Simulation summary

amorphous In-Zn-O with In:Zn = 1:5, Zn atom (bonded to 4 O; 3.94 Å from the defect) at interstitial H (charge +1; as a hydroxyl; nearest metals In at 2.5 Å, Zn at 2.5 Å, Zn at 2.6 Å, Zn at 2.8 Å and Zn at 2.8 Å) / LAK on r²SCAN geometries (remark: such values missed their lab check; a learned potential made the glass; includes a lasting rearrangement of the glass) / quadrupole coupling C_Q of ⁶⁷Zn: 34.4 MHz
bare Rh(111), band of the skeletal bend at Ni bonded to three C and three Rh (mixed with the skeletal bend at C bonded to Ni and O; Rh-C stretch of C bonded to Ni, O and Rh; one mode per cell) at the reacting site after the step Ni(CO)4 → Ni(CO)3* + CO*, 1.0 nm² cell / rev-vdW-DF2 (remark: such values missed their lab check in r2SCAN+rVV10; the product may have lower forms) / harmonic wavenumber: 468 cm-1
monoclinic hafnia (P21/c), lutetium substitutional on hafnium complexed with a lutetium substitutional on hafnium (Lu_Hf–Lu_Hf), overall spin moment 0 μB when the defect charge is 0, 1 μB when it is -1, metastable arrangement when it is -1 / DFT-HSE06 (remark: one charge is never the lowest (negative U); such values missed their lab check) / relaxation energy (charge -1, from the geometry of charge 0): 4.22 eV
Ru (P63/mmc), randomly placed Pt atoms on Ru sites, 3.1 per 100 lattice sites / LDA on PBEsol geometries / density of states at the Fermi level: 0.90 states/(eV atom)
rearranged amorphous SiO2 surface with free OH at an adsorbed HCl coverage of 0.7 nm⁻², 1.45 nm² slab cell / rev-vdW-DF2//r²SCAN+rVV10 (remark: a rebuilt layer, which a real surface needn't reach; one patch of a glass that a learned potential made) / shift of the vacuum level from the unmodified surface (against the potential deep in the slab): 0.03 eV
4H-SiC (space group P6₃mc) with 0.781% of the C atoms replaced by In (3.8×10²⁰ cm⁻³), neutral dopant in a periodic supercell, hexagonal site with 4 Si neighbors, undoped r2SCAN lattice parameters, 3m site symmetry, without SOC / TASK on r²SCAN geometries (remark: not checked against measurements; another form is close in energy, and other methods may prefer it) / calculated mean energy of the lowest minority-spin impurity band in the gap (above the valence band edge): 1.24 eV / calculated bottom of the lowest minority-spin impurity band in the gap (above the valence band edge): 1.21 eV / calculated top of the lowest minority-spin impurity band in the gap (above the valence band edge): 1.26 eV / filling of the lowest minority-spin impurity band in the gap: 100 % / share on In of the lowest minority-spin impurity band in the gap: 31 % / share on In's neighbors of the lowest minority-spin impurity band in the gap: 26 %
sapphire (aluminum oxide), sulfur substitutional on oxygen (S_O), charge state +4, off-site S (interstitial–vacancy-like), free-carrier scattering neglected, defect concentration 1×10²⁰ cm⁻³ / HSE06 (partly with r²SCAN force constants) + T-matrix and Boltzmann transport (remark: the same calculation in r2SCAN missed its lab check on dopants that give free carriers; the defect's scattering is probably a little low) / mean phonon-defect scattering rate from the force-constant change alone (2 THz): 5.0 ns⁻¹ / mean phonon-defect scattering rate from the force-constant change alone (3 THz): 32 ns⁻¹ / mean phonon-defect scattering rate from the force-constant change alone (4 THz): 200 ns⁻¹ / mean phonon-defect scattering rate from the force-constant change alone (6 THz): 320 ns⁻¹ / mean phonon-defect scattering rate from the force-constant change alone (8 THz): 310 ns⁻¹ / mean phonon-defect scattering rate from the force-constant change alone (12 THz): 290 ns⁻¹
zinc(II) selenide (ZnSe), interstitial hydrogen complexed with interstitial hydrogen (H_i–H_i), charge 0, atom: Se with 4 Zn at 2.44 to 2.49 Å, 2.9 Å from the defect / r²SCAN ΔSCF (remark: such values missed their lab check, which had only other elements) / core-level Se 3d binding-energy shift (relative to the perfect crystal): -0.07 eV / initial-state part of the Se 3d shift (relative to the perfect crystal): -0.06 eV / final-state (screening) part of the Se 3d shift (relative to the perfect crystal): -0.01 eV
Ta5N6 (P63/mcm), zinc substitutional on tantalum (Zn_Ta), lowest-energy inequivalent site / PBEsol on r²SCAN geometries (remark: not checked against measurements) / solution energy (against bulk Zn and bulk Ta): 1.73 eV
reaction CuI* → Cu* + I* on Al/Cu-terminated η2-CuAl(001) (axes b < c < a) / harmonic transition-state theory on r²SCAN+rVV10//rev-vdW-DF2 (remark: the same calculation in rev-vdW-DF2 missed its lab check on barriers; the saddle has no imaginary mode on a rigid slab) / log10 of the forward rate constant in s⁻¹ (200 °C): 5.7 / log10 of the forward rate constant in s⁻¹ (300 °C): 6.8 / log10 of the forward rate constant in s⁻¹ (400 °C): 7.6 / log10 of the backward rate constant in s⁻¹ (300 °C, per site at unit coverages): 11.3 / log10 of the reaction probability per collision from the gas (300 °C): 0.0
6-fold site of α-AlF3(01-12), reaction Al(CH3COO)3* → Al vacancy + Al(CH3COO)3(g) at a top Al atom (originally bonded to 6 F), 1.92 nm² slab cell / r²SCAN+rVV10 (remark: not checked against measurements; a state may be metastable) / desorption energy of the etch product: 6.86 eV
In2O3 with an amorphous structure, O atom (bonded to 3 In; 3.37 Å from the defect) at an O vacancy (charge 0; the missing O was bonded to 4 In; nearest metals In at 2.0 Å, In at 2.1 Å, In at 2.3 Å, In at 2.8 Å and In at 3.4 Å) / LAK on r²SCAN geometries (remark: such values missed their lab check; a learned potential made the glass; the structure isn't a minimum in HSE06; it may ionize in a larger cell) / quadrupole coupling C_Q of ¹⁷O: 3.30 MHz
W2N (I41/amd), free-standing 1.18 nm thick (001) film, 18 atomic layers, both faces W-terminated and cut 0.14 Å above the next N layer / DFT-r2SCAN / relaxed interlayer spacing (layers 1 and 2 from the top, negative as they have swapped): -0.254 Å / relaxed interlayer spacing (layers 2 and 3 from the top): 0.350 Å / relaxed interlayer spacing (layers 3 and 4 from the top): 1.618 Å
palladium monosilicide (PdSi) (Pnma), cleavage fracture on (100) planes, MnP prototype, lattice parameters ordered b < a < c / DFT-r2SCAN (remark: this method missed its lab check; leaves out plastic flow and lattice trapping) / Griffith mode-I fracture toughness (lowest over the crack front's directions): 0.77 MPa m^0.5 / Griffith mode-I fracture toughness (highest over the crack front's directions): 0.85 MPa m^0.5
gallium(III) nitride (GaN), lithium substitutional on gallium complexed with a manganese substitutional on gallium (Li_Ga–Mn_Ga), charge +1, spin 1/2, about Cs symmetry, nucleus: Ga with 4 N at 1.93 to 2.02 Å, 3.2 Å from the atom with the most spin, mean of 2 alike / r²SCAN on HSE06 geometries (remark: the ground state is unsure; may not be the lowest state of this charge; may be spin-contaminated; the isotropic part lacks core polarization; in a test radical the isotropic part was over 25% off the all-electron value) / isotropic ⁶⁹Ga hyperfine coupling a: 56.8 MHz / axial ⁶⁹Ga hyperfine coupling b (A∥ = a + 2b): 4.46 MHz
amorphous As2Se3, reaction Se-Se + H2O → Se-OH + H-Se of one molecule with one Se-Se bond, at one 2.37 Å bond picked as typical, with the attacked Se bonded to 1 Se and 1 As, and the leaving Se to 1 Se and 1 As at an angle of 101° to the bond / r²SCAN+rVV10 (remark: a learned potential made the glass) / zero-point correction to the energy of the molecule beside the bond before it reacts (relative to the free gas and the empty glass): 0.07 eV / zero-point correction to the transition-state energy (relative to the free gas and the empty glass): -0.06 eV / zero-point correction to the reaction energy (from the free gas and the empty glass): -0.01 eV